DFT results

We ran r²SCAN+rVV10 on the reaction W-O + H2O → W-OH + H-O of one molecule with one W-O bond in a-WO3 (one scissile bond of 1.76 Å selected for a low-lying transition state, with 5 O around the target W and 2 W around the leaving O, whose other bond is at 126° to it) (remark: barely checked against measurements; a learned potential made the glass; other bonds change too; its cells are open ones, with large voids; probably about 0.2 eV too low, to judge by coupled cluster on molecules; the search is unsure in glasses with a metal) and found that its transition-state energy relative to the gas-phase molecule and pristine glass is -0.41 eV and its reaction barrier measured from the molecule's most stable state beside the bond is 0.38 eV.